1. Sn6SSe2Te3 (space group #12): PET-OMat-S (machine-learned potential) lowest optical phonon frequency at Γ (imaginary shown as negative) -47.35 1/cm
2. A15 Nb3Sb, -1.2% biaxial strain in the (001) plane: CHGNet 0.3.0 (machine-learned potential) lowest optical phonon frequency at Γ (imaginary shown as negative) 73.44 1/cm
3. InTiLa2O6 (space group #123): MACE-MPA-0 (machine-learned potential) lowest optical phonon frequency at Γ (imaginary shown as negative) -158.0 1/cm
4. tetragonal perovskite TiBaO3, +1% biaxial strain in the (110) plane: rigid-ion Morse (force field) lowest optical phonon frequency at Γ (imaginary shown as negative) 182.9 1/cm
5. Al2CoRu (space group #123), at 3 GPa: DFT-PBEsol lowest optical phonon frequency at Γ (imaginary shown as negative) 188.2 1/cm
6. zinc-blende InN, +3% biaxial strain in the (111) plane: WC lowest optical phonon frequency at Γ (imaginary shown as negative) 416.7 1/cm
7. Ga3PAs2 (space group #156), +1% biaxial strain in the (0001) plane: PET-MAD-S 1.6 (machine-learned potential) lowest optical phonon frequency at Γ (imaginary shown as negative) 58.67 1/cm
8. YCa (space group #221), -2% uniaxial strain along [110]: PET-MAD-S 1.6 (machine-learned potential) lowest optical phonon frequency at Γ (imaginary shown as negative) 171.3 1/cm